Pd2AgTl (space group P4/mmm, No. 123) by r²SCAN => N(E_F) including spin-orbit coupling 0.17 per eV per atom
AgBi2PtO6 (space group R3, No. 146) by r²SCAN => N(E_F) including spin-orbit coupling 0.47 per eV per atom
Ba2BiS3 (space group Immm, No. 71) by r2SCAN+rVV10 => N(E_F) including spin-orbit coupling 0.10 per eV per atom
CePt5Sb (space group P-1) by r²SCAN => N(E_F) including spin-orbit coupling 0.65 per eV per atom
Mg3PtIn3 (space group P63/mmc, No. 194) by r²SCAN => N(E_F) including spin-orbit coupling 0.31 per eV per atom
La5Sn2As (space group I4/mcm, No. 140) by r²SCAN => N(E_F) including spin-orbit coupling 0.83 per eV per atom
Hf3PdAu2Al3 (space group P-62m, No. 189) by r²SCAN => N(E_F) including spin-orbit coupling 0.29 per eV per atom
CrNi14Pt (space group P4/mmm) by r²SCAN => N(E_F) including spin-orbit coupling 1.20 per eV per atom, cohesive energy per atom with spin-orbit coupling (SOC) 4.53 eV/atom
Fe3Ni4Pt (space group Pmma, No. 51) by r²SCAN => N(E_F) including spin-orbit coupling 0.53 per eV per atom, cohesive energy per atom with spin-orbit coupling (SOC) 4.79 eV/atom
La3WC3 (space group Cmcm, No. 63) by r²SCAN => N(E_F) including spin-orbit coupling 0.26 per eV per atom, cohesive energy per atom with spin-orbit coupling (SOC) 6.26 eV/atom
MgIr2Si (space group Fm-3m) by r²SCAN => N(E_F) including spin-orbit coupling 0.24 per eV per atom, cohesive energy per atom with spin-orbit coupling (SOC) 5.35 eV/atom
WMo2 (space group P-1, No. 2) by r²SCAN => N(E_F) including spin-orbit coupling 0.47 per eV per atom
La2PtIn (space group Cmcm, No. 63) by r²SCAN => N(E_F) including spin-orbit coupling 0.80 per eV per atom
Sc7IrBr12 (space group R-3) by r2SCAN+rVV10 => N(E_F) including spin-orbit coupling 0.51 per eV per atom
BaPt2GaSn (space group P4/nmm, No. 129) by r²SCAN => N(E_F) including spin-orbit coupling 0.64 per eV per atom
LaIr6Ge6 (space group P6/mmm, No. 191) by r²SCAN => N(E_F) including spin-orbit coupling 0.30 per eV per atom
Bi2ZnFeO6 (space group P4mm) by r2SCAN+U => N(E_F) including spin-orbit coupling 0.08 per eV per atom
Rb2Np2S5 (space group Cmce, No. 64) by r2SCAN+rVV10 => N(E_F) including spin-orbit coupling 0.04 per eV per atom
TaV6Mo2 (space group C2/m, No. 12) by r²SCAN => N(E_F) including spin-orbit coupling 1.18 per eV per atom
Hf2TiPdN (space group P4/mmm, No. 123) by r²SCAN => N(E_F) including spin-orbit coupling 0.41 per eV per atom
Mn3Pd2Pt3 (space group Cmmm, No. 65) by r²SCAN => N(E_F) including spin-orbit coupling 0.47 per eV per atom
CaAg4Au (space group F-43m, No. 216) by r²SCAN => N(E_F) including spin-orbit coupling 0.36 per eV per atom
Mg3TiAu12 (space group P4/mmm) by r²SCAN => N(E_F) including spin-orbit coupling 0.46 per eV per atom
La6Ru2RhAu (space group R3, No. 146) by r²SCAN => N(E_F) including spin-orbit coupling 0.54 per eV per atom
TaRu6Al5 (space group Cmmm, No. 65) by r²SCAN => N(E_F) including spin-orbit coupling 0.68 per eV per atom, cohesive energy per atom with spin-orbit coupling (SOC) 5.93 eV/atom
Mg2Pd5Au (space group I4/mmm, No. 139) by r²SCAN => N(E_F) including spin-orbit coupling 0.80 per eV per atom
K4NaHg3F12 (space group Im-3m, No. 229) by r²SCAN => N(E_F) including spin-orbit coupling 0.43 per eV per atom
Ru2IrO6 (space group P321, No. 150) by r²SCAN => N(E_F) including spin-orbit coupling 0.46 per eV per atom, cohesive energy per atom with spin-orbit coupling (SOC) 5.00 eV/atom
Nb7Te6 (space group P-1, No. 2) by r²SCAN => N(E_F) including spin-orbit coupling 0.44 per eV per atom
L11 PdPt by r²SCAN => N(E_F) including spin-orbit coupling 1.58 per eV per atom
LiAm2Br6 (space group C2/m) by r2SCAN+rVV10 => N(E_F) including spin-orbit coupling 0.85 per eV per atom
Ba2SrPt2 (space group P4/mbm, No. 127) by r²SCAN => N(E_F) including spin-orbit coupling 0.30 per eV per atom